DFT results

DFT-r2SCAN predicts that SrPtIrO₆ (#149) has a mean on site force constant (Sr) of 91 N/m, a mean on site force constant (Pt) of 654 N/m, a mean on site force constant (Ir) of 714 N/m and a mean on site force constant (O) of 227 N/m.
r2SCAN+SOC gives electrons as charge carriers in monoclinic RbH₂PO₄ (#11) a Seebeck coefficient at 600 K (doping 1e+18 per cm³) of -493 μV/K, a Seebeck coefficient at 600 K (doping 1e+19 per cm³) of -298 μV/K and a Seebeck coefficient at 600 K (doping 1e+20 per cm³) of -123 μV/K.
DFT-r2SCAN gives CaMg3(CO3)4 (R32) a mean phonon frequency (Ca) of 201 cm-1, a mean phonon frequency (Mg) of 320 cm-1, a mean phonon frequency (C) of 1032 cm-1 and a mean phonon frequency (O) of 532 cm-1.
HSE06+SOC gives mobile holes (h⁺) in BaBiO₂(NO₃) (#8) a Seebeck coefficient at 300 K (doping 1e+18 per cm³) of 608 μV/K, a Seebeck coefficient at 300 K (doping 1e+19 per cm³) of 411 μV/K, a Seebeck coefficient at 300 K (doping 1e+20 per cm³) of 220 μV/K and a Seebeck coefficient at 300 K (doping 1e+21 per cm³) of 73 μV/K.